According to r²SCAN with HSE06 band edges, the Cu vacancy (VCu) in Cu2SrO4 in I41/a, No. 88 (remark: further charges may be stable) has a (+1/+2) level relative to the valence band maximum of 0.75 eV, a (+1/+2) level's depth below the conduction band minimum of 1.57 eV, a (−1/+1) level relative to the valence band maximum of 2.05 eV and a (−1/+1) level's depth below the conduction band minimum of 0.27 eV.